Calculated properties

[DFT-r2SCAN] Ga2MgMnRh4 (P4/mmm, tetragonal): shear modulus = 92.7 GPa, Young's modulus = 238 GPa, Poisson ratio = 0.29, density = 9.52 g/cm³, hydrostatic bulk modulus = 186 GPa, universal anisotropy index = 0.23
[DFT-r2SCAN] EuRu2Si2 (I4/mmm, tetragonal): resistivity times mean free path along worst axis = 19.3 ×10⁻¹⁶ Ω m², spin polarisation of current = 2 %
[DFT-r2SCAN] Cu2Ir (C2/m, monoclinic): electrons per atom (filled shells, Ir 5d) = 8.0, band centre from the Fermi level (filled shells, Ir 5d) = -3.58 eV, electrons per atom (filled shells, Cu 3d) = 9.8, band centre from the Fermi level (filled shells, Cu 3d) = -2.86 eV
[r2SCAN+U] Mg2UMoO6 (R3): electron density of states mass = 5.8 m_e, effective density of conduction states at 300 K = 3.5e+20 per cm³, distance to the next conduction band of its spin = 0.04 eV, distance to the conduction bottom of the other spin = 0.26 eV, hole mass = 7.3 m_e, hole density of states mass = 13 m_e